Calculated properties

ordered In₂.₅Al₀.₅NAs₂ in No. 156, tin atom occupying an arsenic lattice site (site 1 of 4), 1 in 12
functional: r²SCAN
lattice constant a: 3.995 Å
lattice constant c: 20.04 Å
mean distance from the doped site to its 4 nearest neighbours: 2.725 Å
change in volume per atom: 1.076 %

MgTl2SiSe4 in I-42m
functional: LDA
remark: doubtful: the gap is so narrow that the bands may be inverted
mean electron effective mass: 0.26 electron masses